Simulation summary

1. TiPt3 on AlN(000-1): r²SCAN interfacial energy 1.77 J m⁻²